Simulation summary

Ge3Hg4S4Si in Cm was studied in PET-OMAD-S (machine-learned potential), where its polycrystalline transverse sound velocity equals 1.278 km/s and its Debye temperature derived from elastic moduli equals 151.7 K. Within DFT (r2SCAN), Au2SeSiSrTe3 in P1 (remark: doubtful: two programs disagree under PBEsol) is found to have a polycrystalline transverse sound velocity of 1.186 km/s and a Debye temperature derived from elastic moduli of 125.4 K. Hf4In5Zn2 in P2/m was studied in DFT (PBEsol), where its polycrystalline transverse sound velocity equals 2.356 km/s and its Debye temperature derived from elastic moduli equals 287.6 K. Co2Cr2NbV3 in I4mm was studied in PET-OMat-S (machine-learned potential), where its polycrystalline transverse sound velocity equals 2.763 km/s and its Debye temperature derived from elastic moduli equals 395.9 K. CdHg3Mg4S2Se6 in Cm was studied in PET-OMAD-S (machine-learned potential), where its polycrystalline transverse sound velocity equals 1.576 km/s and its Debye temperature derived from elastic moduli equals 177.7 K. Within DFT (r2SCAN), TiSb2P2 in Amm2 is found to have a polycrystalline transverse sound velocity of 2.317 km/s and a Debye temperature derived from elastic moduli of 277.9 K. Bi3K2Mg4Rb2Sb in I4mm was studied in DFT (PBEsol), where its polycrystalline transverse sound velocity equals 1.706 km/s and its Debye temperature derived from elastic moduli equals 174.4 K. HgMg2Te4Zn in Pmm2 was studied in PET-OMat-S (machine-learned potential), where its polycrystalline transverse sound velocity equals 1.677 km/s and its Debye temperature derived from elastic moduli equals 173.1 K.